DFT-PBE predicts that Sn at the Sb position (SnSb) in AsB2Sb in R3m, #160 (site fraction 1/7) has an energy of substitution of 0.7 eV.
PET-OMAD-S (machine-learned potential) gives Zn at the Si position (ZnSi) (site 2 of 2) in Ba3Si8Sr in R32, #155 (site fraction 1/16) an energy of substitution of 0.1 eV.
PBE+D3(BJ) predicts that Pb at the Al position (PbAl) in Al4MgS8Zn in I-4m2, #119 (site fraction 1/8) (remark: doubtful: it includes the strain energy of another functional's geometry) has an energy of substitution of 3.2 eV.
DFT-PBEsol predicts that Zn at the Ga position (ZnGa) in Ga2S2Te in I4_1md, #109 (site fraction 1/12) has an energy of substitution of 0.9 eV.
PET-OMat-S (machine-learned potential) predicts that Bi at the Nb position (BiNb) in NbS2 in P6_3/mmc, #194 (site fraction 1/8) (remark: doubtful: it includes the strain energy of another functional's geometry) has an energy of substitution of 4.6 eV.
DFT-r2SCAN predicts that Ge at the In position (GeIn) (site 3 of 3) in As5Ga2In3 in Cm, #8 (site fraction 1/9) (remark: doubtful) has an energy of substitution of 1.1 eV.
r²SCAN+rVV10 gives Cr at the W position (CrW) in MoTe4W in Cm, #8 (site fraction 1/6) an energy of substitution of 0.0 eV.
PET-MAD-S 1.6 (machine-learned potential) gives Pd substituting for Cu in Cu in Fm-3m (1 in 27) an energy of substitution of -0.3 eV.
MACE-MPA-0 (machine-learned potential) gives Ge at the In position (GeIn) in GaInO3 in R3c, #161 (site fraction 1/8) an energy of substitution of 0.5 eV.
PBEsol+D3(BJ) predicts that Ga at the Si position (GaSi) (site 2 of 3) in CSi in Imm2, #44 (site fraction 1/15) (remark: doubtful: it includes the strain energy of another functional's geometry) has an energy of substitution of 1.0 eV.
r²SCAN+rVV10 predicts that Ta at the W position (TaW) in O5RuW in Pmma, #51 (site fraction 1/4) (remark: doubtful: it includes the strain energy of another functional's geometry) has an energy of substitution of -2.6 eV.
DFT-PBEsol predicts that Sb substituting for Si (6-fold site) in SnGe3Si2N8 in R3m (1 in 4) has an energy of substitution of 4.9 eV.
PBEsol+D3(BJ) gives Si substituting for B in BPS4 in I-4 (1 in 5) (remark: doubtful: it includes the strain energy of another functional's geometry) an energy of substitution of 1.0 eV.
PET-OMat-S (machine-learned potential) predicts that Mn at the Co position (MnCo) in CoPtSi2 in Pmc2_1, #26 (site fraction 1/8) has an energy of substitution of 0.5 eV.
MACE-MPA-0+D3(BJ) (machine-learned potential) predicts that Cd substituting for In (site 1 of 3) in In3GaSe3S in P3m1 (under +3% of biaxial strain in the (0001) plane (on the ordered crystal's own axes), 1 in 12) has an energy of substitution of 0.5 eV.
TPSS gives Zn at the Cu position (ZnCu) in Al4CuRu in I422, #97 (site fraction 1/4) (remark: doubtful: it includes the strain energy of another functional's geometry) an energy of substitution of 0.4 eV.